According to r2SCANh, KHI2 (P21/m) (remark: without LO-TO splitting) has an ω_max(Γ) of 1388 1/cm. According to r2SCAN meta-GGA, CoMnNi2 (P4/mmm, No. 123) has a mean atomic volume of 11.4 A^3/atom.